Simulation summary

Calculations on orthorhombic B1 Ru3(110) surface in Cmcm (d_slab = 8.0 Å) with HSE yield a work function of 4.3 eV.
With GGA-PBEsol, we obtain for WTi2Al3 in Amm2 a volume of 15 Å³/atom.
Calculations on the neutral point defect Fe_Co (next to 4 B, 3 Co, 5 Fe and 3 Ni) in orthorhombic B4 Co4 Fe3 Ni1 in Cmm2 (36-atom simulation cell) with GGA-PBEsol yield a density of states within about 0.4 eV of the Fermi level of 0.880 states/eV per atom, a spin polarisation near the Fermi level of -33.09 %, a net spin moment of the cell of 28.46 μB and a largest spin moment on one atom of 1.867 μB.
With HSE, we obtain for monoclinic Al5 Fe1 in P2_1/m a density of states within about 0.4 eV of the Fermi level of 0.219 states/eV per atom.
Calculations on the neutral point defect Vac_Ge (site 4 of 6) in triclinic Ge6 S1 Se4 Te1 in P1 (relative to the pure elements, supercell of 24 atoms) with HSE (remark: doubtful: it includes the strain energy of another functional's geometry) yield a formation energy of 0.2 eV.
Calculations on cubic Cu2 Li1 Si1(110) surface in Fm-3m (d_slab = 6.0 Å) with HSE12s (remark: doubtful: it includes the strain energy of another functional's geometry) yield a surface energy of 1.2 J/m2.
With PET-MAD-S 1.6 (machine-learned potential), we obtain for orthorhombic Ca2 Ir1 Pd1 Zn1 in Imm2 a bulk modulus of 77 GPa.
Calculations on the point defect S_Se (site 1 of 2) in monoclinic Sb1 Sc3 Se2 in C2/c (1 in every 12 substituted) with HSE yield a substitution energy of -0.6 eV.